First-principles data

Tl (0001)/YOF (0001) by r2SCAN+rVV10 -> film–substrate separation 2.96 Å
rhombohedral Al2O3 (01-12)/MnPS3 (001) interface by r2SCAN+rVV10 -> interfacial work of separation 0.33 J m⁻², shortest nearest-neighbor distance across the interface 2.97 Å, interface dipole 0.23 eV